DFT results

[r²SCAN+rVV10] monoclinic InRbSe2 in C2/c, #15: Rb 4p orbital occupancy per atom = 6.0, barycentre of the filled part of the Rb 4p band referenced to the valence band edge Ev = -10.27 eV, In 5s orbital occupancy per atom = 1.0, barycentre of the filled part of the In 5s band referenced to the valence band edge Ev = -5.48 eV, In 5p orbital occupancy per atom = 1.6, Se 4p orbital occupancy per atom = 4.8
[r²SCAN+U] rhombohedral CoN6Na3O12 in R-3, #148: Co 3d orbital occupancy per atom = 7.5, barycentre of the filled part of the Co 3d band referenced to the valence band edge Ev = -1.88 eV, N 2p orbital occupancy per atom = 2.6, barycentre of the filled part of the N 2p band referenced to the valence band edge Ev = -7.08 eV, O 2p orbital occupancy per atom = 4.5, barycentre of the filled part of the O 2p band referenced to the valence band edge Ev = -3.56 eV
[r²SCAN] tetragonal La3MgPd2 in P4/mmm, #123: La 5d orbital occupancy per atom = 2.3, EF-referenced center of mass of the occupied La 5d partial DOS = -1.88 eV, La 4f orbital occupancy per atom = 0.2, EF-referenced center of mass of the occupied La 4f partial DOS = -1.75 eV, Pd 4d orbital occupancy per atom = 9.2, EF-referenced center of mass of the occupied Pd 4d partial DOS = -3.28 eV
[r²SCAN+rVV10] hexagonal BiCuEu in P63/mmc, #194: Eu 5d orbital occupancy per atom = 1.6, Eu 4f orbital occupancy per atom = 6.9, EF-referenced center of mass of the occupied Eu 4f partial DOS = -0.38 eV, Cu 3d orbital occupancy per atom = 9.8, EF-referenced center of mass of the occupied Cu 3d partial DOS = -3.27 eV, Bi 6s orbital occupancy per atom = 1.6
[r²SCAN] orthorhombic BiLa3O4Se3 in Amm2, #38: La 5d orbital occupancy per atom = 1.3, barycentre of the filled part of the La 5d band referenced to the valence band edge Ev = -3.28 eV, La 4f orbital occupancy per atom = 0.2, barycentre of the filled part of the La 4f band referenced to the valence band edge Ev = -2.51 eV, Bi 6s orbital occupancy per atom = 1.8, barycentre of the filled part of the Bi 6s band referenced to the valence band edge Ev = -9.43 eV
[r²SCAN] Fe3Al2B2 in P2/m: Fe 3d orbital occupancy per atom = 7.0, EF-referenced center of mass of the occupied Fe 3d partial DOS = -2.32 eV, Al 3p orbital occupancy per atom = 2.2, EF-referenced center of mass of the occupied Al 3p partial DOS = -4.50 eV, B 2p orbital occupancy per atom = 2.7, EF-referenced center of mass of the occupied B 2p partial DOS = -5.57 eV
[r²SCAN] rhombohedral Hf2InO12P3 in R-3c, #167: P 3p orbital occupancy per atom = 1.0, barycentre of the filled part of the P 3p band referenced to the valence band edge Ev = -5.86 eV, O 2p orbital occupancy per atom = 5.0, barycentre of the filled part of the O 2p band referenced to the valence band edge Ev = -3.50 eV
[r²SCAN+U+rVV10] triclinic Cl3INV in P-1, #2: Cl 3p orbital occupancy per atom = 5.4, barycentre of the filled part of the Cl 3p band referenced to the valence band edge Ev = -2.63 eV